Formula  Symmetry  System  Method  Remark  Result
the gas-phase dissociative ionization e⁻ + CHFBr → CHBr⁺ + F + 2 e⁻  -  -  ωB97M-V//ωB97X-D3(BJ)  not checked against measurements  thermochemical threshold energy at 0 K 13.81 eV
interstitial oxygen at the commensurate Ti(0001)/Al$_3$Sc(111) interface  -  1:4 surface-cell matching with a 0° twist, titanium strained in plane by -1.6% and -1.6%, one interstitial solute per 0.87 nm² at its most stable site  DFT-r2SCAN  not checked against measurements; an idealized interface, with no sites tried inside the Ti  segregation energy from an interstitial site in bulk Al3Sc (negative if bound) -1.56 eV
polar orthorhombic (Pca21) ZrO$_2$ with La on 6.25% of the cation sites and compensating vacancies on 1.56% of the O sites  -  (001) thin film under 0% epitaxial strain, equal biaxial, one Zr$_{30}$La$_2$O$_{63}$ SQS supercell, single-domain, Cartesian 1 along the longest lattice vector of the polar cell, 3 along +P with fluorite as the zero of polarization  r2SCAN+rVV10  not checked against measurements  elastic constant C11 340 GPa; elastic constant C22 352 GPa; elastic constant C33 352 GPa; elastic constant C23 120 GPa; elastic constant C13 106 GPa; elastic constant C12 133 GPa
ordered Hf$_{0.5}$Zr$_{0.5}$O$_2$  Pc  complex of a fluorine atom occupying an oxygen lattice site and the hydrogen interstitial, polar orthorhombic phase, Hf and Zr in alternate (001) planes, charge -1, spin 1/2, on the O site with 1 Hf and 2 Zr at a mean 2.11 Å, about C1 symmetry, nucleus: Zr with 6 O at 2.12 to 2.48 Å, 1 F at 2.15 Å and 1 H at 2.16 Å, with the most spin  r2SCAN on HSE06 geometries  this charge is never the stable one  net spin on the atom (in its Voronoi cell) 0.343 electrons